First-principles data

1. clean rutile TiO2(110) slab, ordered monolayer of the alcohol C18H38O (R-OH → RO* + H*, R = octadecyl, H* on a surface anion), 2.61 molecules per nm², 1 per cell: rev-vdW-DF2 (remark: this kind of calculation missed its lab check; sensitive to the slab's thickness) SAM thickness (uncoated surface's top atom to molecules' top atom, H atoms excluded) 11.3 Å
2. Ga-N bond breaking by HF2⁻(aq) in GaN modeled as a Ga(NH2)2(NH3)-NHGa(NH2)2(NH3) cluster, 3 further explicit waters, etchant at 1 mol/L, a path on which the metal first binds the new group: LC-ωPBE-D3(BJ)/SMD//B3LYP-D4 (remark: this method missed its lab check; the metal has fewer neighbors than in many solids, so may react far more easily than its film; the metal may hold too few waters; ωB97M-V's barriers on metals are below measured ones; forms with a further bridge, which can be much lower, were left out) Gibbs free energy barrier at 25 °C (largest rise from the reactants or any preceding minimum) 56.1 kJ/mol, common logarithm of the transition-state theory (TST) rate per bond per second in 1 molar etchant at 25 °C 3.0
3. O vacancy near the amorphous SiO2/β-Ga2O3(-201) interface, 1.3 Å into the amorphous SiO2 from interface 2, at a site bonded to 2 Si: DFT (r2SCAN) (remark: one site in one model; a metastable level in HSE06; the same calculation in HSE06 missed its lab check) ε(+2/+1) − E_VBM(β-Ga2O3) 2.84 eV, ε(+1/0) − E_VBM(β-Ga2O3) 2.00 eV
4. C vacancy near the interface of nitridated SiO2 with the polar faces of 4H-SiC, 6.4 Å into the 4H-SiC from interface 1, the Si face, (0001), of 4H-SiC against nitrided SiO2, at a site bonded to 4 Si: hybrid DFT (HSE06) (remark: one site in one model; shallow levels aren't counted) most stable defect charge state at the valence-band edge of 4H-SiC 2 e, equilibrium defect charge with EF aligned to the bottom of the conduction band of 4H-SiC -2 e